{"formula": "clean α-Al2O3(0001)", "case": "I atom (bonded to Ti, and to Al of the surface; I-Ti 2.88 Å, I-surface Al 2.61 Å) of intact adsorbed TiI4, coverage 0.73 × 10¹⁴ cm⁻²", "xc": "HSE06 ΔSCF on r²SCAN+rVV10 geometries", "remark": "its lab check passed, but had no case like this; partly dissociated, with a bond stretched by over 18%; at best metastable, as a reacted form is lower", "I 3d5/2 core-level binding energy (CLBE, from the surface's pre-adsorption vacuum level, aligned to one measured peak) [eV]": 625.19}
{"formula": "clean CoSi2(111) surface with Si–Co–Si trilayer termination", "case": "I atom (in I3Ti; bonded to Ti, and to Co and Si of the surface) of reacted TiI4 (split into I3Ti (on Co and Si) and I (on Co and Si)), coverage 0.91 × 10¹⁴ cm⁻²", "xc": "RPBE ΔSCF on r²SCAN+rVV10 geometries", "remark": "its lab check passed, but had no case like this; other products may be lower", "I 3d5/2 core-level binding energy (CLBE, Fermi-level reference, aligned to one measured peak) [eV]": 619.64}